Simulation summary

1. wakefieldite (O4VY), (110) facet, film thickness 5.0 Å: PBEsol surface energy σ 0.78 J/m^2
2. LiMnO4P (100) surface (I-4), film thickness 9.7 Å: LDA (remark: doubtful: it includes the strain energy of another functional's geometry) surface energy σ 0.82 J/m^2
3. CoFeNiPt (110) surface (P4mm), film thickness 5.5 Å: PBE (remark: doubtful: it includes the strain energy of another functional's geometry) surface energy σ 2.31 J/m^2
4. MnP-type NiSi (100) surface (Pnma), film thickness 5.1 Å: PET-OMat-S (machine-learned potential) surface energy σ 1.96 J/m^2
5. HfN3Zr2 (001) surface (I4/mmm), film thickness 20.6 Å: PBEsol (remark: doubtful: it includes the strain energy of another functional's geometry) surface energy σ 1.70 J/m^2
6. CoNbPb (110) surface (F-43m), film thickness 10.6 Å: MACE-MPA-0 (machine-learned potential) surface energy σ 1.51 J/m^2
7. MnP-type CrP (001) surface, film thickness 8.9 Å: PBE (remark: doubtful) surface energy σ 2.04 J/m^2
8. D022 Ni3V (100) surface (I4/mmm), film thickness 8.7 Å: PBEsol surface energy σ 3.04 J/m^2
9. Si4TiV (010) surface (Amm2), film thickness 3.5 Å: BLYP (remark: doubtful: it includes the strain energy of another functional's geometry) surface energy σ 1.43 J/m^2
10. GeNi2Si (001) surface (P2_1/m), film thickness 11.3 Å: PBE (remark: doubtful: it includes the strain energy of another functional's geometry) surface energy σ 1.44 J/m^2
11. alpha-MnTe (10-10) surface, film thickness 14.6 Å: PET-OMat-S (machine-learned potential) (remark: not the ground state) surface energy σ 0.38 J/m^2
12. FePd (10-10) surface (R-3m), film thickness 6.3 Å: MEAM (force field) surface energy σ 1.95 J/m^2
13. TiW2 (001) surface (Fmmm), film thickness 13.3 Å: PBEsol surface energy σ 3.27 J/m^2
14. V2CN (P4/mmm), (110) surface, 8.3 Å film: LDA surface energy σ 1.64 J/m^2
15. γ-MoNi3 (100) surface, film thickness 4.1 Å: PW91 (remark: doubtful: it includes the strain energy of another functional's geometry) surface energy σ 2.09 J/m^2
16. CoFePd (100) surface (I4mm), film thickness 7.0 Å: EAM (force field) surface energy σ 1.94 J/m^2